Calculated properties

Sr$_4$Pt$_2$Cd$_6$Al$_5$Ga$_3$ (Fmm2); MS1 (remark: doubtful: it includes the strain energy of another functional's geometry); mixing energy relative to Sr$_2$PtCd$_3$Ga$_4$ and Sr$_2$PtCd$_3$Al$_4$ in the P$\bar{4}$m2 structure: -2.920 meV/atom